{"formula": "MgCu2", "sg": "Fd-3m", "xc": "rev-vdW-DF2", "second-order elastic constant C33 [GPa]": 131, "second-order elastic constant C44 [GPa]": 45.1, "second-order elastic constant C66 [GPa]": 45.1, "experiment": "C44 = 42.3 GPa"}